Within LDA, SnSi5 (P3m1, #156) is found to have a formation energy per atom of 0.10 eV per atom.
Mo3TiN4 (P-6m2, #187) was studied in RPA@r2SCAN (remark: doubtful: it includes the strain energy of another functional's geometry), where its formation energy per atom equals -0.69 eV per atom.
SnPt2Ir (P4/mmm, #123) was studied in LDA, where its formation energy per atom equals -0.25 eV per atom.
Within SCAN, Cu4NbMg (F-43m, #216) is found to have a formation energy per atom of 0.03 eV per atom.
Within PBEsol, ZrPdGe (P-62m) is found to have a formation energy per atom of -0.95 eV per atom.
Within PBEsol, Zn2ZrGe (I4/mmm, #139) is found to have a formation energy per atom of -0.35 eV per atom.
Within MS1, MoHfC (P31m, #157) (remark: doubtful: it includes the strain energy of another functional's geometry) is found to have a formation energy per atom of -0.41 eV per atom.
AuNi3Fe2 (P4/mmm, #123) was studied in r²SCAN (remark: doubtful: it relaxed to a cell whose proportions differ from the given one's by over 8%), where its formation energy per atom equals 0.00 eV per atom.
Within TM, ordered In0.5Al2.5N2Sb (R3, #146) is found to have a formation energy per atom of -0.45 eV per atom.
Within PBEsol, In2BaSe4 (I422, #97) is found to have a formation energy per atom of -1.00 eV per atom.
Within HSE06, Cu2Ga2Te3S (C2) is found to have a formation energy per atom of -0.48 eV per atom.
Within LDA, Pd3Ti2ZrSi3 (P3m1, #156) (remark: doubtful: it includes the strain energy of another functional's geometry) is found to have a formation energy per atom of -0.75 eV per atom.
Within PET-OMAD-S (machine-learned potential), NbZr3N4 (Pm-3m, #221) is found to have a formation energy per atom of -1.77 eV per atom.
ordered Cd0.6Hg0.4S0.8Te0.2 (R3m, #160) was studied in PET-OMat-S+D3(BJ) (machine-learned potential), where its formation energy per atom equals -0.43 eV per atom.
Hf2BiKO6 (P4mm, #99) was studied in TPSS (remark: doubtful: it includes the strain energy of another functional's geometry), where its formation energy per atom equals -2.72 eV per atom.
Within SevenNet-0 (machine-learned potential), Ta6AgSn (Pm-3) is found to have a formation energy per atom of 0.07 eV per atom.
ordered Mg0.4Cd0.2Hg0.2Zn0.2Te (Cm, #8) was studied in LDA, where its formation energy per atom equals -0.50 eV per atom.
ordered Mg0.5Cd0.5GeP1.5As0.5 (P1, #1) was studied in HSE06, where its formation energy per atom equals -0.27 eV per atom.
Within MS1, NiPtRu2 (P4mm, #99) is found to have a formation energy per atom of 0.02 eV per atom.
Within r²SCAN, InLiAg2Br2Cl4 (P1, #1) is found to have a formation energy per atom of -1.16 eV per atom.
Within MS-PBEl, Mg4P2O (I4/mmm, #139) is found to have a formation energy per atom of -1.21 eV per atom.
InHOS (P2_1/m, #11) was studied in r²SCAN, where its formation energy per atom equals -1.13 eV per atom.
Zn4BeTe5 (I-4m2, #119) was studied in PBEsol, where its formation energy per atom equals -0.38 eV per atom.
RhLaTe (F-43m, #216) was studied in r²SCAN, where its formation energy per atom equals -1.28 eV per atom.
Within r²SCAN, Na2BeGeSe2S2 (C2) is found to have a formation energy per atom of -0.97 eV per atom.
Within r2SCAN+D3(BJ), YHS2 (Pmn2_1, #31) is found to have a formation energy per atom of -1.63 eV per atom.
MnV3Ta2 (R-3m, #166) was studied in AM05 (remark: doubtful: it includes the strain energy of another functional's geometry), where its formation energy per atom equals -0.24 eV per atom.
Within LDA, PtB2 (Pmmn) is found to have a formation energy per atom of 0.13 eV per atom.
AlSc2Rb3Sb3H3 (R3, #146) was studied in PET-OMat-S (machine-learned potential), where its formation energy per atom equals -0.41 eV per atom.
WSi2C3 (P3m1, #156) was studied in HSE06 (remark: doubtful: it includes the strain energy of another functional's geometry), where its formation energy per atom equals 0.15 eV per atom.
Within MS-B86bl, AgPt4La (F-43m, #216) is found to have a formation energy per atom of -0.73 eV per atom.
ordered HgSn0.5Si0.5Bi2 (I-4, #82) was studied in HSE06, where its formation energy per atom equals 0.16 eV per atom.